Simulation summary

Crystal & Case & Method & Remark & E$_{sol}$ (from rutile TiO$_2$, releasing m-HfO$_2$) [eV per Ti] & ΔE$_{vac}$(doped) − ΔE$_{vac}$(undoped) with ΔE$_{vac}$ taken as dopant-side face minus far face [eV] \\
\hline
a free-standing (001) film of 6 cation layers cut from antipolar orthorhombic (Pbca) Hf0.5Zr0.5O2 & indexed on a 10.0 × 5.2 × 5.1 Å cell, Hf and Zr in alternate planes, bare, doped with 1 Ti for Hf per 53 Å² cell, dopants in the second cation layer & r2SCAN on r2SCAN+rVV10 geometries & not checked against measurements; includes a lasting rearrangement of the host & 0.263 & 0.77 \\
m-HfO$_2$ (001) slab in vacuum (P21/c, 6 cation layers) & bare 2×1 supercell of 53 Å² with 1 Ti substituting for Hf, dopants in the surface cation layer & r2SCAN+rVV10 & not checked against measurements; includes a lasting rearrangement of the host & -0.574 & 0.36 \\